RuZr₇Sr₈O₂₄ (space group P1̄) | r²SCAN0 | formation energy -3.5 eV/atom
CaCdSi2As4 (space group I-4) | DFT (r2SCAN) | formation energy -0.4 eV/atom
ZnH₆C₅O₄ (space group P2/c) | r²SCAN+rVV10 | formation energy -0.7 eV/atom
CuPrSi (space group P6₃/mmc) | DFT (r2SCAN) | formation energy -0.7 eV/atom
ThGeO4 (space group I41/a) | DFT (r2SCAN) | formation energy -3.0 eV/atom
Mn₃NiMgO₈ (space group R3̄m) | r²SCAN+U | formation energy -1.9 eV/atom
La3BiCu2O8 (space group P4mm) | DFT (r2SCAN) | formation energy -2.4 eV/atom
Ga₃RuY₃ (space group Cmcm) | DFT (r2SCAN) | formation energy -0.7 eV/atom
VMnP2 (space group P-3m1) | DFT (r2SCAN) | formation energy -0.7 eV/atom
CrZr3S8 (space group R-3m) | r²SCAN+rVV10 | formation energy -1.5 eV/atom
Ac3Au11 (space group Immm) | r²SCAN+rVV10 | formation energy -0.7 eV/atom
HfCl (space group Fm3̄m) | DFT (r2SCAN) | formation energy 0.1 eV/atom
CuAlGeS4 (space group I-4) | r²SCAN+rVV10 | formation energy -0.7 eV/atom
CrGeTe₃ (space group R3̄) | DFT (r2SCAN) | formation energy -0.3 eV/atom
RhPb₁₅K₈Cs₈Cl₄₈ (space group P1̄) | r²SCAN+rVV10 | formation energy -1.8 eV/atom
SnGaY₂ (space group P2₁/m) | DFT-PBEsol | formation energy -0.8 eV/atom
TiS₃ (space group P2₁/m), treated as non-magnetic | r²SCAN+rVV10 | formation energy -1.2 eV/atom
MoZn₃N₄ (space group Pmn2₁) | r²SCANh | formation energy -0.4 eV/atom
PbTiO4 (space group I41md) | r²SCAN+rVV10 | formation energy -2.1 eV/atom
RuZr₂₆O₅₄ (space group Fm3̄m) | DFT (r2SCAN) | formation energy -3.6 eV/atom
Nb₁₆SnCa₇O₃₂ (space group Cm) | r²SCANh | formation energy -2.8 eV/atom
Ti6C2O (space group P42/mnm) | DFT (r2SCAN) | formation energy -1.2 eV/atom
BaPbSi2O6 (space group P21) | r²SCAN+rVV10 | formation energy -2.8 eV/atom
CoLiGe (space group P4/nmm) | DFT (r2SCAN) | formation energy -0.2 eV/atom
AgCuInGaTe4 (space group I-4) | r²SCAN+rVV10 | formation energy -0.3 eV/atom
BaSrBiInO6 (space group F-43m) | B3LYP | formation energy -2.0 eV/atom
CuZr₅Sb₃ (space group P6₃/mcm) | DFT (r2SCAN) | formation energy -0.8 eV/atom
Sr6Ge5N2 (space group Pmmn) | DFT (r2SCAN) | formation energy -0.8 eV/atom
V6O13 (space group C2/m) | DFT (r2SCAN) | formation energy -2.6 eV/atom [measured: formation enthalpy -1062 kcal/mol (298 K)]
Ni₅Na₄O₁₀ (space group P1̄) | r²SCAN+U+rVV10 | formation energy -1.3 eV/atom
V₈RuCu₇O₃₂ (space group P1) | HSE06+D3 | formation energy -1.4 eV/atom
NiMg₁₅S₁₆ (space group I4/mmm), treated as non-magnetic | r²SCANh | formation energy -1.6 eV/atom